DFT-r2SCAN predicts that ZrPd5As [P4/mmm] has an a-axis lattice constant of 4.031 Å and a unit-cell parameter c of 7.043 Å.

DFT-PBEsol predicts that the (100) facet of Pt4Zn3Ga [I4/mmm] (10.0-Å-thick slab) has a workfunction of 4.9 eV.

rev-vdW-DF2 predicts that V substituting for Ge in A15 Nb3Ge [Pm-3n] (1 in 8) (remark: doubtful: it includes the strain energy of another functional's geometry) has a ΔE_sub of 0.5 eV.

r2SCAN+rVV10 gives the (11-20) facet of K4ZnSb2 [R-3m] (8.9-Å-thick slab) a surface energy of 0.3 J/m².